rhombohedral O₆Pb₂TiZr (space group R3m, #160), S-for-O substitution, Wyckoff position 9b, coordinated by 1 Ti and 1 Zr at 2.05 Å on average, elemental reservoirs by HSE06 (remark: an unsure finite-size correction; not checked against measurements) => E_f(q = +6, EF = E_VBM) -4.40 eV
amorphous ternary oxide containing indium and gallium in a mole ratio of 1 to 2, O atom (bonded to 3 Ga; 2.65 Å from the defect) at interstitial H (charge -1; as H on metal; nearest metals Ga at 1.5 Å, Ga at 2.2 Å, Ga at 2.8 Å, Ga at 3.1 Å and Ga at 3.7 Å) by r²SCAN (remark: such values missed their lab check; a learned potential made the glass; usually not the lowest form at this charge; includes a lasting rearrangement of the glass) => oxygen-17 quadrupolar coupling C_Q 5.11 MHz, quadrupolar asymmetry parameter ηQ 0.14
hydroxyl-terminated monoclinic HfO₂(1̄11) with 2.3 terminal and 2.3 bridged OH per nm², loss peak (mostly the O-H stretch of hydrogen-bonded OH bonded to two Hf) in the infrared difference spectrum (after less before, reacting groups only, field normal to the surface, 20 cm-1 line width) of the step O-H* + SiMe3Cl → O-SiMe3* + HCl, 1.3 nm² surface cell by r²SCAN+rVV10 (remark: not checked against measurements; the product may have lower forms) => IR intensity loss per cell (equivalent single line of the same peak height) 37 km/mol
tetragonal AuSi₃Sr (space group I4mm, #107), DFT-r2SCAN optimised crystal structure by r²SCAN + spin-orbit coupling => product of bulk resistivity and electron mean free path for current along a, with constant mean free path 14.8 ×10⁻¹⁶ Ω m², ρ₀λ product along c (constant mean free path approximation) 52.1 ×10⁻¹⁶ Ω m², ρλ product (constant mean free path, from the direction-averaged conductivity) 19.4 ×10⁻¹⁶ Ω m²